formula & space group & case & functional & net magnetization [Bohr magnetons per atom] & lab value \\
\hline
YAgV$_{3}$O$_{8}$ & P3m1 & - & DFT-r2SCAN & 0.23 & - \\
La$_{3}$Ni$_{5}$P & Imma & - & DFT-PBE & 0.00 & - \\
IrCo$_{2}$Ag & P4/mmm & on the lattice of TaCo2Ag & DFT-PBE & 1.18 & - \\
infinite-layer SrFeO2 & P4/mmm & spins alternating (100) planes & DFT-PBE & 0.00 & - \\
Pb2CuTeO6 & I4/m & - & PBE+U & 0.10 & - \\
Mn$_{3}$Fe$_{3}$GaGe & P4mm & - & DFT-PBEsol & 1.49 & - \\
Nb$_{2}$Ni$_{3}$Ag & R$\bar{3}$m & - & DFT (LDA) & 0.00 & - \\
Fe$_{2}$Pt$_{3}$Ni$_{3}$ & Pmm2 & +2.4% biaxial strain in the (001) plane & DFT-PBE & 1.18 & - \\
CaFeIn$_{4}$ & Cmcm & - & DFT-PBE & 0.00 & - \\
GdFePt & Imma & +1.2% biaxial strain in the (001) plane & DFT-PBE & 3.08 & - \\
Mg$_{6}$CoNi$_{2}$ & P2 & +2% biaxial strain in the (001) plane, other dimensions held & DFT-PBE & 0.12 & - \\
Mn$_{5}$Sn$_{3}$ & P6$_{3}$/mcm & - & AM05 & 1.89 & Mn5Sn3 (hexagonal NiIn type, P63/mmc): saturation moment per atom = 0.769 μB \\
ScFeCl6 & - & sheet, +2% biaxial strain in its plane & DFT-HSE06 & 0.62 & - \\
K2SrNiN6O12 & Fm-3 & at 4.5 GPa & BLYP & 0.09 & - \\
Fe$_{2}$RhCo & P4/mmm & +3.38% shear strain between [100] and [001] & vdW-DF-C09 & 2.13 & - \\
Fe$_{2}$PtPd & Cmmm & - & DFT (LDA) & 1.60 & - \\